First-principles data

harmonic transition-state theory on RPBE//rev-vdW-DF2 gives the reaction HCOOH* → HCO* + OH* on Mo(321) precovered with 6.3 Br per nm² (1.11 nm² cell) (remark: the reactant is unbound in this method, so this means little) a log10 k_fwd (s⁻¹) at 200 °C of 9.1, a log10 k_fwd (s⁻¹) at 300 °C of 9.7 and a log10 k_fwd (s⁻¹) at 400 °C of 10.2.
harmonic transition-state theory on optB88-vdW//rev-vdW-DF2 predicts that HCHO(ads) → HCO(ads) + H(ads) on Ru(0001) at a C2H5 precoverage of 5.9 nm⁻² (slab cell with a surface area of 1.02 nm²) (remark: the same calculation in rev-vdW-DF2 missed its lab check on clean surfaces' barriers) has a log10 k_fwd (s⁻¹) at 200 °C of 12.2, a log10 k_fwd (s⁻¹) at 300 °C of 12.4 and a log10 k_fwd (s⁻¹) at 400 °C of 12.6.
harmonic transition-state theory on r2SCAN+rVV10//rev-vdW-DF2 predicts that the H-transfer step from adsorbed CH2CHCHCH to the Ir(100) surface, CH2CHCHCH* → CH2CHCCH* + H* (remark: the same calculation in rev-vdW-DF2 missed its lab check on barriers) has a log10 k_fwd (s⁻¹) at 200 °C of 10.9, a log10 k_fwd (s⁻¹) at 300 °C of 11.3, a log10 k_fwd (s⁻¹) at 400 °C of 11.6 and a log10 of the reverse reaction rate per site in s⁻¹ at unit coverages and 300 °C of 6.1.
harmonic transition-state theory on optB88-vdW//rev-vdW-DF2 gives bond cleavage in CH3CH(CH3)OH* yielding CH3CH(CH2)OH* and H* on the (111) facet of Rh after preadsorption of 1.9 C5H4Et per nm² (slab cell with a surface area of 1.57 nm²) (remark: the same calculation in rev-vdW-DF2 missed its lab check on clean surfaces' barriers; may be too fast, as any rise to the separated fragments isn't counted) a log10 k_fwd (s⁻¹) at 200 °C of 4.4, a log10 k_fwd (s⁻¹) at 300 °C of 5.8 and a log10 k_fwd (s⁻¹) at 400 °C of 6.8.